Computed values

1. La<sub>6</sub>CoIr<sub>2</sub>Au (R3): DFT (r2SCAN) average La Bader charge 1.17 e, average Co Bader charge -1.58 e, average Ir Bader charge -1.98 e, average Au Bader charge -1.49 e
2. Li7Mn5O12 (P-1): r2SCAN+U average Li Bader charge 0.90 e, average Mn Bader charge 1.85 e, average O Bader charge -1.30 e